First-principles data

KNaMoO4 (Cmcm)
functional: r2SCAN
energy of formation: -2.2 eV per atom

Br6CsCu2Sc (P-1, no. 2)
functional: r2SCAN+rVV10
volume: 30 Å³ per atom

HfSc2Te5 (C2/m, no. 12)
functional: HSE06
computed least direct gap: 0.74 eV

Ba3La3Rh11 (P3m1), (0001) surface
functional: PBE
surface energy: 0.2 J/m²

Na3O4Ta (P2/c, no. 13)
functional: r2SCAN
density: 5.44 g/cm³
energy above competing phases: -97 meV/atom
cohesive energy: 5.33 eV/atom

FO4Rb3W (Imma, no. 74)
functional: r2SCAN
volume: 23 Å³ per atom

BrO2PbSb (I4mm, no. 107)
functional: rev-vdW-DF2
density: 7.41 g/cm³
energy above competing phases: 55 meV/atom

Si: silicon with 1 B and 1 P added, and 4 Si removed, structure 3b3748
functional: PBEsol
energy from the start: -0.31 eV